{"compound": "cubic perovskite rubidium cadmium trifluoride", "method": "BLYP", "frequency of the lowest Γ-point optical mode (negative values denote imaginary frequencies) [cm^-1]": 14.41}
{"compound": "WZrS₄", "space_group": "P6̄m2", "system": "(0001) in-plane biaxial strain of +1%", "method": "GFN1-xTB (tight binding)", "remark": "doubtful: it relaxed to a cell whose proportions differ from the given one's by over 8%", "calculated band-gap energy [eV]": 0.00}